DFT results

## VTi$_2$TaSi$_4$ [Pmmm, orthorhombic]
r2SCAN meta-GGA results
density of states within about 0.2 eV of the Fermi level: 0.482 states/eV per atom

## PbSi$_3$C$_3$Sn [P3m1, trigonal], shear strain of +1.5% between the [1$\bar{1}$00] and [0001] directions
DFT-LDA results
density of states within about 0.2 eV of the Fermi level: 0.237 states/eV per atom